| Crystal | Space group | Case | Functional | Result |
|---|---|---|---|---|
| K3SbS3 | #160 | - | MS2 | mean electron mass 0.81 electron masses |
| fluorite-type PtSn2 | Fm-3m | +1% biaxial strain in the (111) plane | optB88-vdW | lowest optical phonon at the zone centre (negative if imaginary) 107.4 cm⁻¹ |